Simulation summary

GaY2Ag [#225] by PET-OMAD-S (machine-learned potential) -> longitudinal wave speed c_L in a polycrystal 4.069 km s⁻¹, polycrystalline shear wave velocity 2.172 km s⁻¹, θ_D^el 255.7 K
Mg3ZnSe4 [P-43m] by MACE-MPA-0 (machine-learned potential) -> longitudinal wave speed c_L in a polycrystal 4.574 km s⁻¹, polycrystalline shear wave velocity 2.330 km s⁻¹, θ_D^el 261.4 K
TiIr [#65] by DFT-PBEsol -> longitudinal wave speed c_L in a polycrystal 5.097 km s⁻¹, polycrystalline shear wave velocity 2.444 km s⁻¹, θ_D^el 335.0 K
vacancy-ordered double perovskite cesium zirconium bromide by PET-OMat-S (machine-learned potential) -> longitudinal wave speed c_L in a polycrystal 1.852 km s⁻¹, polycrystalline shear wave velocity 0.971 km s⁻¹, θ_D^el 94.82 K
half-Heusler ZrRuTe by PET-OMat-S (machine-learned potential) -> longitudinal wave speed c_L in a polycrystal 4.995 km s⁻¹, polycrystalline shear wave velocity 2.856 km s⁻¹, θ_D^el 342.3 K
ordered Mg0.25Zn0.25Cd0.5S0.5Se0.5 [#6] by hybrid DFT (HSE06) -> longitudinal wave speed c_L in a polycrystal 4.334 km s⁻¹, polycrystalline shear wave velocity 2.138 km s⁻¹, θ_D^el 244.4 K
Y2ScN2 [#8] by DFT-PBEsol -> longitudinal wave speed c_L in a polycrystal 6.063 km s⁻¹, polycrystalline shear wave velocity 3.394 km s⁻¹, θ_D^el 441.2 K
WRh2 [#63] by DFT-PBEsol -> longitudinal wave speed c_L in a polycrystal 5.870 km s⁻¹, polycrystalline shear wave velocity 3.199 km s⁻¹, θ_D^el 439.8 K
FeIr7 [#225] by SevenNet-l3i5 (machine-learned potential) (remark: not the ground state) -> longitudinal wave speed c_L in a polycrystal 4.933 km s⁻¹, polycrystalline shear wave velocity 2.537 km s⁻¹, θ_D^el 348.9 K
BeCd3Te3Se [R3m] by BEEF-vdW -> longitudinal wave speed c_L in a polycrystal 3.381 km s⁻¹, polycrystalline shear wave velocity 1.747 km s⁻¹, θ_D^el 184.5 K
ScHfRuCu [F-43m] by MACE-MPA-0 (machine-learned potential) -> longitudinal wave speed c_L in a polycrystal 4.575 km s⁻¹, polycrystalline shear wave velocity 2.285 km s⁻¹, θ_D^el 297.1 K
RhAu3 [#221] by DFT-PBEsol -> longitudinal wave speed c_L in a polycrystal 3.685 km s⁻¹, polycrystalline shear wave velocity 1.364 km s⁻¹, θ_D^el 182.7 K
RbBaP [F-43m] by PET-OMAD-S (machine-learned potential) -> longitudinal wave speed c_L in a polycrystal 2.644 km s⁻¹, polycrystalline shear wave velocity 1.110 km s⁻¹, θ_D^el 111.1 K
TiVMoIr [#216] by PET-OMat-S (machine-learned potential) -> longitudinal wave speed c_L in a polycrystal 5.756 km s⁻¹, polycrystalline shear wave velocity 3.092 km s⁻¹, θ_D^el 420.3 K
In2SeBrCl3 [#42] by DFT-PBEsol -> longitudinal wave speed c_L in a polycrystal 2.465 km s⁻¹, polycrystalline shear wave velocity 1.234 km s⁻¹, θ_D^el 132.3 K
BaSrAuSb [#216] by MACE-MPA-0 (machine-learned potential) -> longitudinal wave speed c_L in a polycrystal 2.673 km s⁻¹, polycrystalline shear wave velocity 1.509 km s⁻¹, θ_D^el 154.2 K